Calculated properties

InBi [P4/nmm], P substituting for Bi, 25% P by MS-PBEl -> D(E) averaged from about 0.4 eV below to about 0.4 eV above EF 0.365 states/eV per atom
In2Al2NAs3 [Amm2] by mBEEF -> D(E) averaged from about 0.4 eV below to about 0.4 eV above EF 0.151 states/eV per atom